Crystal, Space group, System, Theory, Remark, Result
Mo3Se5Te, -, 2D form, vdW-DF-cx, doubtful, IP 5.25 eV
Ni3Ag3Sn2, Pm, -, r2SCAN meta-GGA, -, V/N 15.6 Å³ per atom